Computed values

Formula	Symmetry	Functional	Energy of mixing from Sr2ZnAsBi and Sr2ZnAsSb in the Cmc21 structure [meV/atom]
Sr4Zn2As2BiSb	No. 8	WC	0.721